Calculated properties

K3ZnF6 (I4/m), substitutional cesium on the potassium site (Cs_K) (8-fold site), 1 in 9 / HSEsol / density of states within about 0.4 eV of the Fermi level 0.424 states/eV per atom
CaPt2AlGe (P4/nmm), neutral germanium antisite on the aluminum site (Ge_Al), 30-atom cell / r²SCAN+SOC / density of states within about 0.4 eV of the Fermi level 0.495 states/eV per atom
Ca2ZnGa4Al3 (C222), substitutional indium on the gallium site (In_Ga) (site 2 of 3), 1 in 12 / hybrid DFT (HSE06) / density of states within about 0.4 eV of the Fermi level 0.193 states/eV per atom
HfRhNiSn (F-43m), neutral rhodium antisite on the hafnium site (Rh_Hf), 32-atom cell / hybrid DFT (HSE06) / density of states within about 0.4 eV of the Fermi level 0.469 states/eV per atom
Mo3VSe7Te (P3m1), substitutional sulfur on the selenium site (S_Se) (site 4 of 7), 1 in 21 / DFT (LDA) / density of states within about 0.4 eV of the Fermi level 0.251 states/eV per atom / spin polarisation near the Fermi level -12.41 % / net spin moment of the cell 2.333 μB / largest spin moment on one atom 0.946 μB
ZrMo3S8 (P-6m2), substitutional tungsten on the molybdenum site (W_Mo) (site 2 of 2), 1 in 9 / rev-vdW-DF2 / density of states within about 0.4 eV of the Fermi level 0.146 states/eV per atom
Hf2ZrNi2Si3 (C2/m) / DFT-PBEsol / density of states within about 0.4 eV of the Fermi level 0.546 states/eV per atom
TaNbMoP3 (Cm) / DFT (r2SCAN) / density of states within about 0.4 eV of the Fermi level 0.376 states/eV per atom
Hf4S2Se5Te (P3m1), neutral selenium antisite on the sulfur site (Se_S) (site 2 of 2), 48-atom cell / rVV10 / density of states within about 0.4 eV of the Fermi level 0.170 states/eV per atom
3R-tantalum diselenide / vdW-DF2 / density of states within about 0.4 eV of the Fermi level 0.726 states/eV per atom
Ni3Zn4 (P63/m) / BEEF-vdW / density of states within about 0.4 eV of the Fermi level 0.559 states/eV per atom
Ti2Co3Ga (P-3m1) / r²SCAN+rVV10 / density of states within about 0.4 eV of the Fermi level 0.357 states/eV per atom / spin polarisation near the Fermi level 75.89 % / largest spin moment on one atom 1.226 μB
ScTaAu8 (P4/m) / LDA (VWN) / density of states within about 0.4 eV of the Fermi level 0.392 states/eV per atom
Zr8Bi (I4/mmm) / hybrid DFT (HSE06) / density of states within about 0.4 eV of the Fermi level 0.887 states/eV per atom
Sr2Au4ZnAl3 (P-4m2), substitutional silver on the gold site (Ag_Au) (site 2 of 3), 12.5% Ag / DFT-PBEsol / density of states within about 0.4 eV of the Fermi level 0.517 states/eV per atom
Hf4ZnInN2 (P-6m2) / DFT-PBEsol / density of states within about 0.4 eV of the Fermi level 0.328 states/eV per atom